perovskite KZnF$_{3}$ [Pm$\bar{3}$m, No. 221] by BEEF-vdW → formation energy per atom -2.68 eV per atom
B2 TiRu by DFT-r2SCAN → cohesive energy per atom 6.33 eV per atom